First-principles data

ordered InP0.6As0.4 in R3m, -2.4% equibiaxial strain in (0001) by GGA-PBEsol -> a 4.115 Å, c 52.42 Å, density ρ 5.293 g/cc, average distance from each atom to its closest neighbor 2.542 Å, shortest P–X distance (X in the first shell) 2.531 Å, maximum first-shell bond length around phosphorus 2.544 Å
Ge2 O6 Ti1 in C222 by GGA-PBEsol -> a 5.412 Å, cell parameter along the b axis 9.735 Å, c 6.045 Å, density ρ 3.015 g/cc, average distance from each atom to its closest neighbor 1.747 Å, shortest Ti–X distance (X in the first shell) 1.798 Å
As3 Co1 Hf3 Ru2 in Amm2, -0.75% equibiaxial strain in (001) by GGA-PBE -> a 3.883 Å, cell parameter along the b axis 11.29 Å, c 6.472 Å, density ρ 11.96 g/cc, average distance from each atom to its closest neighbor 2.540 Å, shortest Ru–X distance (X in the first shell) 2.536 Å
matlockite-type BaFI in P4/nmm, -2.25% uniaxial strain along [110] by GGA-PBE -> a 4.562 Å, c 8.990 Å, density ρ 5.028 g/cc, average distance from each atom to its closest neighbor 2.989 Å, shortest Ba–X distance (X in the first shell) 2.695 Å, maximum first-shell bond length around barium 2.695 Å; vs observed: BaFI (P4/nmm): density 5.45 g/cm³ (Eu-doped); unstrained BaFI (PbFCl type, P4/nmm): a = 4.66 Å
Sb1 Se5 Ta1 in Pm by PBE+D3(BJ) -> a 6.249 Å, cell parameter along the b axis 3.864 Å, c 9.458 Å, density ρ 5.104 g/cc, average distance from each atom to its closest neighbor 2.518 Å, conventional unit cell angle β 96.39 °
Ga2 Ge1 Te4 in R-3m, +0.8% equibiaxial strain in (0001) by rev-vdW-DF2 -> a 4.125 Å, c 39.02 Å, density ρ 6.261 g/cc, average distance from each atom to its closest neighbor 2.824 Å, shortest Ge–X distance (X in the first shell) 2.922 Å, maximum first-shell bond length around germanium 2.922 Å
Nb1 Ru4 Ta1 Ti2 in P4/mmm, +1% equibiaxial strain in (001) by GGA-PBEsol -> a 4.419 Å, c 6.126 Å, density ρ 10.74 g/cc, average distance from each atom to its closest neighbor 2.686 Å, shortest Ru–X distance (X in the first shell) 2.684 Å, maximum first-shell bond length around ruthenium 2.693 Å
ordered Sc0.75Al0.25N in Cmmm by LDA -> a 6.128 Å, cell parameter along the b axis 8.734 Å, c 3.075 Å, density ρ 4.396 g/cc, average distance from each atom to its closest neighbor 2.151 Å, shortest Sc–X distance (X in the first shell) 2.171 Å